DFT results

Compound, Symmetry, Case, experimental value, Method, Remark, Surface energy per unit area [J/m2]
Au₃Cr(111), No. 221, 9.3 Å thin film, -, SevenNet-0 (machine-learned potential), -, 0.7
CdMgS₂(11-20), No. 156, 6.2 Å thin film, -, GGA-PBE, -, 0.4
GeTe (germanium telluride), No. 62, "(100)-oriented surface, 6.0 Å thin film", -, MACE-MPA-0 (machine-learned potential), -, 0.1
hexagonal WSi2, P6222, "(0001) surface, 11.0 Å film", -, PET-OMat-S (machine-learned potential), -, 1.6
SnCu₃(100), No. 59, 6.5 Å thin film, -, r²SCAN, doubtful: it includes the strain energy of another functional's geometry, 1.1
Zn₄CaSrP₄(010), No. 12, 6.0 Å thin film, -, r2SCAN+D3(BJ)-ATM, -, 1.0
PtAs2, P-3m1, "(10-11) surface, 13.1 Å film", -, MACE-MPA-0 (machine-learned potential), -, 0.4
CuCoSi₄(11-20), No. 166, 3.9 Å thin film, -, GGA-PBEsol, doubtful: it includes the strain energy of another functional's geometry, 1.5
ZnMg₂S₃(11-20), No. 164, 9.1 Å thin film, -, PBE+D3, doubtful: it includes the strain energy of another functional's geometry, 1.1
NiPtSi₂(100), No. 31, 7.0 Å thin film, -, PET-OMat-S (machine-learned potential), -, 1.5
GaAu(001), No. 62, 9.7 Å thin film, -, PBE+D4, doubtful: it includes the strain energy of another functional's geometry, 1.3
AgNi(11-20), No. 187, 8.1 Å thin film, -, PET-OMat-S (machine-learned potential), -, 1.1
β-molybdenum disilicide(0001), -, 4.4 Å thin film, -, revPBE, doubtful: it includes the strain energy of another functional's geometry, 1.9
Al₅Mg(010), No. 12, 4.4 Å thin film, -, MEAM (force field), -, 0.8
Zn₄MgO₅(100), No. 12, 4.3 Å thin film, -, DFT-LDA, doubtful: it includes the strain energy of another functional's geometry, 2.6
GaInS₃(10-10), No. 155, 5.6 Å thin film, -, PBE+D4, doubtful: it includes the strain energy of another functional's geometry, 0.3
TiNbRu4Al2, R-3m, "(10-10) surface, 6.2 Å film", -, GGA-PBE, doubtful: it includes the strain energy of another functional's geometry, 2.7
TlVO3, Pbcm, "(010) surface, 21.9 Å film", -, GGA-PBEsol, -, 0.2
Rb₄HCl₃(110), No. 123, 6.5 Å thin film, -, PBE+D3(BJ), doubtful: it includes the strain energy of another functional's geometry, 0.2
SnHgN₂(11-20), No. 156, 5.3 Å thin film, -, DFT-LDA, doubtful: it includes the strain energy of another functional's geometry, 1.1
Ni₂Fe(001), No. 10, 18.1 Å thin film, -, r²SCAN, doubtful: it includes the strain energy of another functional's geometry, 2.3
zinc-blende cadmium sulphide(110), No. 216, 10.3 Å thin film, -, PW91, doubtful: it includes the strain energy of another functional's geometry, 0.4
ZnGePAs, R3m, "(11-20) surface, 8.0 Å film", -, WC, doubtful: it includes the strain energy of another functional's geometry, 0.6
rock-salt strontium sulfide(110), No. 225, 12.7 Å thin film, -, r²SCAN, -, 0.9
Li₂ClF(110), No. 123, 11.9 Å thin film, -, PBEsol+D3(BJ), "doubtful: the cells may differ in a second way, such as a distortion that only some of them made, so their differences needn't come from the stated change", 0.2
YPb2VO6, Amm2, "(010) surface, 12.4 Å film", -, PET-OMat-S (machine-learned potential), -, 0.5
InBNSb(11-20), No. 160, 3.6 Å thin film, -, GGA-PBEsol, -, 0.5
W, Im-3m, "(110) surface, 13.4 Å film", W (Im-3m): mean surface energy 2.9 J/m² (crystal-vapor), RPBE, doubtful: it includes the strain energy of another functional's geometry, 3.0
orthorhombic ZnSiN2, Pna21, "(100) surface, 5.2 Å film", -, GGA-PBE, doubtful: it includes the strain energy of another functional's geometry, 1.7
RuWO₄(001), No. 113, 17.0 Å thin film, -, PET-OMat-S (machine-learned potential), -, 1.9
Ni₂Pt₂MoTi(010), No. 8, 6.8 Å thin film, -, DFT-LDA, doubtful: it includes the strain energy of another functional's geometry, 3.1
TiHfGe₂Si₂(110), No. 22, 8.6 Å thin film, -, GGA-PBEsol, -, 2.1